HfZnCuCsS4 (Ama2, no. 40), P substituting for S (P_S) by the study of a defect (r2SCAN+rVV10, against HSE06's band edges) -> defect formation energy at mid-gap under the most favorable growth conditions 0.35 eV